DFT results

crystal & space group & theory & result \\
\hline
MoB2O6 & C2 & r²SCAN & abs(C_Q) for B 1.35 MHz; highest ν_NQR(B) 0.711 MHz \\
La2 Mn1 Pd3 Sb4 & P-4m2, No. 115 & r²SCAN & abs(C_Q) for Mn 8.97 MHz; highest ν_NQR(Mn) 2.69 MHz \\